Calculations on FeRhAl2 (space group I4/mmm) with r²SCAN yield a net magnetization of 0.00 μB/atom.
Calculations on Cu$_2$YSr$_2$O$_6$ (space group I4/mmm, tetragonal) with r²SCAN yield a maximum local magnetic moment of 0.65 Bohr magnetons, a J$_s$ of 0.00 T, an absolute value of the spin polarization at E$_F$ of 0.00 % and an energy of the lowest non-ferromagnetic order relative to the ferromagnetic state of -52.2 meV per magnetic atom.